Simulation summary

* Mo_Si near the a-SiO₂/monolayer MoS₂ interface, 6.9 Å into the amorphous SiO2 from interface 2, at a site bonded to 4 O: r2SCAN+rVV10 (remark: one site in one model; the same calculation in HSE06 missed its lab check) CTL (+1/0) referenced to the VBM of single-layer MoS₂ 0.48 eV
* interstitial O near the interface of amorphous HfO2 on monolayer MoS2, 0.1 Å into the monolayer MoS2 from interface 2, bonded to 3 Hf at charge +2, bonded to 3 Hf at charge -2: HSE06+D3(BJ) (remark: one site in one model; includes a wider rearrangement of the stack; the defect moves or rebonds away from this site; this method missed its lab check) CTL (+2/0) referenced to the VBM of single-layer MoS₂ 0.61 eV, ε(+2/0) below the CBM of monolayer MoS₂ 1.51 eV, (+2/0) charge transition level above the a-HfO₂ VBM 1.51 eV, trap depth below the conduction band of amorphous HfO₂, +2/0 transition 4.04 eV
* S vacancy near the interface of amorphous Al₂O₃ on one-layer MoS₂, 1.5 Å into the monolayer MoS2 from interface 1, at a site bonded to 3 Mo: TASK (remark: one site in one model; one charge is only metastable; a broken-symmetry spin state; the same calculation in HSE06 missed its lab check) CTL (-1/-2) referenced to the VBM of single-layer MoS₂ 2.06 eV